Computed values

We ran DFT (PBEsol) on the tetragonal Ca1 Ga3 Ir1 (100) surface in #107 (8.4 Å film) and found that its surface energy σ is 1.03 J/m2.

We ran r²SCAN+rVV10 on the point defect Si_P in a sheet of Cr1 O5 P1 (1 in 4) and found that its net magnetic moment of the simulation cell (spin only) is 3 μB and its highest spin magnetic moment among all atomic sites is 0.706 μB.

We ran MS0 on tetragonal La6 Mg1 Sn1 in #123 and found that its volume is 32.1 Å³/atom.

We ran r2SCAN meta-GGA on the monoclinic C4 Mo1 Ti3 (010) surface in #12 (7.6 Å film) and found that its mean distance to the closest neighbouring atom is 2.068 Å, its distance between the top and bottom atomic planes of the slab is 6.204 Å and its shortest nearest-neighbor distance is 1.993 Å.

We ran r2SCAN meta-GGA on the point defect V_Al⁰ (site 1 of 2) in tetragonal Al3 La12 Mg1 in #123 (32-atom cell) and found that its density of states within about 0.4 eV of the Fermi energy is 1.297 states/eV per atom.

When the tetragonal Cu2 Gd1 Ge2 (100) surface in #139 (4.0 Å film) is calculated with PET-OMat-S (machine-learned potential), the surface energy σ is 1.20 J/m2.

We ran HSE06 hybrid DFT on tetragonal Ce1 Fe2 P2 in #139 and found that its density of states within about 0.2 eV of the Fermi energy is 0.342 states/eV per atom.

We ran HSE06 hybrid DFT on a neutral Cu interstitial in SrSnP2O8 in P-3 (36-atom cell, from the pure elements) (remark: doubtful: it includes the strain energy of another functional's geometry) and found that its E_form is 3.76 eV.